| Compound | Space group | Case | Functional | Magnetic moment [μB/atom] |
|---|---|---|---|---|
| hexagonal MnTe | P6₃/mmc, hexagonal | at a pressure of 2 GPa | DFT (PBEsol) | 0.00 |